DFT results

Zr6VSb2 (P31m), neutral Zr vacancy (11-fold site), 27-atom cell, from the pure elements by HSE (remark: doubtful: it includes the strain energy of another functional's geometry) → E_f 2.90 eV
Ti₂BN (Cmcm) by GGA-PBEsol → density of states within about 0.4 eV of the Fermi energy 0.379 states/eV per atom
Al₂GaS₃ (C2/m) by r²SCAN+D3(BJ) → calculated band gap 2.05 eV
FeRhCoGa (F-43m) by GGA-PBEsol (remark: doubtful: the average over energy may be far from the value at the Fermi level itself, and can even change the other way) → density of states within about 0.4 eV of the Fermi energy 0.794 states/eV per atom, spin polarisation near the Fermi level -52.19 %
Co₂Ag₃Cu₃ (C2/m) by HSE12 → density of states within about 0.4 eV of the Fermi energy 0.222 states/eV per atom, spin polarisation near the Fermi level -8.86 %, highest spin moment of any atom 1.986 μB
LaSc₂Al₂ (100) surface (P4/mbm), 12.8 Å film by r²SCAN+D3(BJ)-ATM+SOC (remark: doubtful: it includes the strain energy of another functional's geometry) → surface energy per unit area 1.57 J/m²
Ca₃Pd₂Sn₃ (P1̄), neutral Sn-site vacancy (3-fold site), 32-atom cell, from the pure elements by SevenNet-0 (machine-learned potential) → E_f 1.82 eV
CrAsSe (001) surface (P2₁3), 12.1 Å film by HSE → net magnetization 1.00 μ_B/atom
Cs₂CoS₂F (P3̄m1) by AM05 → calculated band gap 0.71 eV
Ta₄Ir₅Zn (110) surface (P4/mmm), 8.1 Å film by optPBE-vdW → density of states within about 0.2 eV of the Fermi energy 0.765 states/eV per atom
CoRhAs₂P₂ (Pc) by GGA-PBEsol → directional harmonic mean hole mass ⟨1/m_h*⟩⁻¹ 0.293 mₑ, median optical transition energy E_med 2.635 eV, mixing energy relative to RhAsP and CoAsP in the P21/c structure 22.47 meV/atom
HfMoO₄ (Cmmm) by PBEsol+SOC → net magnetization 0.33 μ_B/atom
IrCu3Al6 (P3m1), (11-20) surface, 6.2 Å film by LDA → calculated band gap 0.00 eV
Ti6MnP2 (P31m), V substituting for Ti (12-fold site), 1 in 18 by r²SCAN+rVV10+SOC → density of states within about 0.4 eV of the Fermi energy 0.930 states/eV per atom
SrPdAgSi₂ (I4̄m2) by HSE → density of states within about 0.2 eV of the Fermi energy 0.343 states/eV per atom
KMnF₆ (R3̄m) by r²SCAN → V/N 13.5 Å³/atom